[HSE06+D3(BJ)] monoclinic In2Ga2TeS5 (#8): calculated band gap Eg = 1.90 eV
[PBEsol] Cs3SeO4F (P-43m): volume per atom = 24.1 Å³/atom
[r2SCAN] monoclinic K2ScSbTeS3 (#6) (remark: doubtful): reciprocal of the direction-averaged inverse hole effective mass = 0.464 m_e
[PBEsol+D3(BJ)] monoclinic PbBiF5 (#15) (remark: doubtful): reciprocal of the direction-averaged inverse hole effective mass = 0.591 m_e
[OFR2] tetragonal AuIn3As2Te2 (#115), under 8 GPa: volume per atom = 27.1 Å³/atom
[HSE06] tetragonal arsenious oxide (As2O3) (#114): calculated Eg (direct) = 4.304 eV; vs experiment: As2O3 (monoclinic, P21/c): band gap = 4.0 eV
[vdW-DF3-opt2] rhombohedral GePTe3 (#148), (0001) biaxial strain, ε = +3% (remark: without LO-TO splitting): highest Γ-point phonon frequency = 280 cm⁻¹
[PBEsol] hexagonal HfPdGe (#187): ⟨ρλ⟩ (orientational average) = 14.89 10⁻¹⁶ Ω m², ρλ perpendicular to the c-axis = 24.07 10⁻¹⁶ Ω m², c-axis resistivity scaling figure of merit (ρ0λ) = 8.452 10⁻¹⁶ Ω m², Poisson's ratio νH in the Hill approximation = 0.310, longitudinal acoustic velocity (polycrystalline average) = 4.678 km s⁻¹, aggregate shear-wave velocity VS = 2.454 km s⁻¹